formula & symmetry & case & method & remark & frequency at which the cumulative κ$_{L}$ reaches 50% of its total [THz] & phonon MFP at 50% thermal conductivity accumulation [nm] \\
\hline
wurtzite zinc monoxide & P6$_{3}$mc, #186 & $\mathrm{Li_{i}}$, charge state +1, free-carrier scattering neglected, defect concentration 1 × 10²⁰ cm⁻³, T = 300 K, RTA & PBEsol (partly with r²SCAN force constants) + T-matrix and Boltzmann transport & the same calculation in r2SCAN missed its lab check on dopants that give free carriers; the defect's scattering is probably a little low & 1.8 & 160 \\
beta-trisilicon tetranitride & P6$_{3}$/m, #176 & N vacancy, N 2c site on the threefold axis, charge state +1, free-carrier scattering neglected, defect concentration 1 × 10²⁰ cm⁻³, 300 K, RTA & r²SCAN + T-matrix and Boltzmann transport & this method missed its lab check on dopants that give free carriers; the defect's scattering is probably a little low; this method makes the pure crystal's conductivity far too high; a lower structure may have been missed; this charge state may not be the stable one & 3.3 & 380 \\